According to PET-OMat-S (machine-learned potential), InGa2Te2 [R3m] has an atomic volume of 27.9 Å^3/atom.